DFT results

- YPdZn in #62, no spin: r²SCAN atomic volume 19 Å³ per atom
- SrGa$_4$Se$_7$ in #31, (010) slab: r²SCAN E$_{surf}$ 0.5 J/m2